With ωB97M-V/C-PCM//B3LYP-D4 with no outer waters, we obtain for the reaction [Ru(H2O)6]³⁺ + C6H12NO4⁻ ⇌ [Ru(C6H12NO4)(H2O)2]²⁺ + 4 H2O in aqueous solution (ligand, in any protonation state: bicinate) (remark: the same calculation in ωB97M-V/SMD missed its lab check) a log₁₀ K_bind (25 °C) of 39.5. With ωB97M-V/SMD//B3LYP-D4 with 12 explicit outer waters, we obtain for the ligand-exchange equilibrium [Sn(H2O)5]²⁺ + C3H4N2 ⇌ [Sn(C3H4N2)(H2O)3]²⁺ + 2 H2O in water (ligand, in any protonation state: imidazole) (remark: this method missed its lab check; the method's mean absolute error on like measurements is 1.8 log units) a log₁₀ K_bind (25 °C) of -0.3 and a standard-state reaction Gibbs free energy (25 °C) of 1.6 kJ mol⁻¹. With PBE0-D3(BJ)/SMD//B3LYP-D4 with no outer waters, we obtain for the formation of [In(C2H3N3)(OH)(H2O)4]²⁺ from [In(H2O)6]³⁺ and C2H2N3⁻ in aqueous solution with release of H2O (ligand, in any protonation state: 1,2,3-triazole) (remark: the same calculation in ωB97M-V/SMD missed its lab check; the method's mean absolute error on like measurements is 8.8 log units) a log₁₀ K_bind (25 °C) of 16.7. With r2SCAN-D4/SMD//B3LYP-D4 with no outer waters, we obtain for the aqueous equilibrium [VF4(H2O)2]⁻ + F⁻ ⇌ [VF5(H2O)]²⁻ + H2O (remark: the same calculation in ωB97M-V/SMD missed its lab check; the method's mean absolute error on like measurements is 8.8 log units) a log₁₀ K_bind (25 °C) of 10.0. With ωB97M-V/SMD//B3LYP-D4 with 12 explicit outer waters, we obtain for the binding of S2O3²⁻ to [Ag(H2O)4]⁺ in water to give [Ag(S2O3)(H2O)]⁻ and 3 H2O (ligand, in any protonation state: thiosulfate) (remark: this method missed its lab check; the method's mean absolute error on like measurements is 1.8 log units) a log₁₀ K_bind (25 °C) of 5.6 and a standard-state reaction Gibbs free energy (25 °C) of -32.1 kJ mol⁻¹. With ωB97M-V/SMD//B3LYP-D4 with no outer waters, we obtain for the formation of [Fe(C7H6N2)(OH)(H2O)4]²⁺ from [Fe(H2O)6]³⁺ and C7H5N2⁻ in aqueous solution with release of H2O (ligand, in any protonation state: benzimidazole) (remark: this method missed its lab check; the method's mean absolute error on like measurements is 8.1 log units) a log₁₀ K_bind (25 °C) of 26.6 and a standard-state reaction Gibbs free energy (25 °C) of -151.7 kJ mol⁻¹. With PBE0-D3(BJ)/SMD//B3LYP-D4 with no outer waters, we obtain for the formation of [In(C6H5O)(H2O)5]²⁺ from [In(H2O)6]³⁺ and C6H5O⁻ in aqueous solution with release of H2O (ligand, in any protonation state: phenolate) (remark: the same calculation in ωB97M-V/SMD missed its lab check; the method's mean absolute error on like measurements is 8.8 log units) a log₁₀ K_bind (25 °C) of 15.0. With PBE0-D3(BJ)/SMD//B3LYP-D4 with no outer waters, we obtain for the displacement of 2 H2O from [Sr(H2O)9]²⁺(aq) by HPO4²⁻(aq) to form [Sr(HPO4)(H2O)7](aq) (ligand, in any protonation state: phosphate) (remark: the same calculation in ωB97M-V/SMD missed its lab check; the method's mean absolute error on like measurements is 8.8 log units) a log₁₀ K_bind (25 °C) of 9.4. Calculations on the aqueous equilibrium [Ni(H2O)6]²⁺ + C5HF6O2⁻ ⇌ [Ni(C5HF6O2)(H2O)4]⁺ + 2 H2O (ligand, in any protonation state: hexafluoroacetylacetonate) with ωB97M-V/SMD//B3LYP-D4 with 12 explicit outer waters (remark: this method missed its lab check; the method's mean absolute error on like measurements is 1.8 log units) yield a log₁₀ K_bind (25 °C) of 7.3 and a standard-state reaction Gibbs free energy (25 °C) of -41.9 kJ mol⁻¹. Calculations on the aqueous equilibrium [Zn(H2O)6]²⁺ + C4H5NO4²⁻ ⇌ [Zn(C4H5NO4)(H2O)3] + 3 H2O (ligand, in any protonation state: iminodiacetate) with PBE0-D3(BJ)/SMD//B3LYP-D4 with 12 explicit outer waters (remark: the same calculation in ωB97M-V/SMD missed its lab check; the method's mean absolute error on like measurements is 2.2 log units; a structure keeps a stray imaginary mode) yield a log₁₀ K_bind (25 °C) of 15.8. Calculations on the displacement of 2 H2O from [Mg(H2O)6]²⁺(aq) by C2O4²⁻(aq) to form [Mg(C2O4)(H2O)4](aq) (ligand, in any protonation state: oxalate) with PBE0-D3(BJ)/SMD//B3LYP-D4 with no outer waters (remark: the same calculation in ωB97M-V/SMD missed its lab check; the method's mean absolute error on like measurements is 8.8 log units) yield a log₁₀ K_bind (25 °C) of 11.8. With ωB97M-V/C-PCM//B3LYP-D4 with no outer waters, we obtain for [Pd(H2O)4]²⁺ + C3H4N2 ⇌ [Pd(C3H4N2)(H2O)3]²⁺ + H2O in water (ligand, in any protonation state: pyrazole) (remark: the same calculation in ωB97M-V/SMD missed its lab check) a log₁₀ K_bind (25 °C) of 12.1. Calculations on the aqueous-phase displacement of H2O from the [Zn(H2O)6]²⁺ ion by Cl⁻ to form [ZnCl(H2O)5]⁺ with r2SCAN-D4/SMD//B3LYP-D4 with no outer waters (remark: the same calculation in ωB97M-V/SMD missed its lab check; the method's mean absolute error on like measurements is 8.8 log units) yield a log₁₀ K_bind (25 °C) of 8.6. Calculations on [Zn(H2O)6]²⁺ + C3H4N2 ⇌ [Zn(C3H4N2)(H2O)5]²⁺ + H2O in water (ligand, in any protonation state: pyrazole) with ωB97M-V/C-PCM//B3LYP-D4 with no outer waters (remark: the same calculation in ωB97M-V/SMD missed its lab check) yield a log₁₀ K_bind (25 °C) of 2.8. With PBE0-D3(BJ)/SMD//B3LYP-D4 with no outer waters, we obtain for [Al(H2O)6]^3+ + H2P2O7^2- = [Al(H2P2O7)(H2O)5]^+ + H2O (aqueous) (ligand, in any protonation state: pyrophosphate) (remark: the same calculation in ωB97M-V/SMD missed its lab check; the method's mean absolute error on like measurements is 8.8 log units) a log₁₀ K_bind (25 °C) of 19.1. With PBE0-D3(BJ)/SMD//B3LYP-D4 with 12 explicit outer waters, we obtain for the aqueous equilibrium [TiF5(H2O)]²⁻ + F⁻ ⇌ [TiF6]³⁻ + H2O (remark: the same calculation in ωB97M-V/SMD missed its lab check; the method's mean absolute error on like measurements is 2.2 log units) a log₁₀ K_bind (25 °C) of -1.2.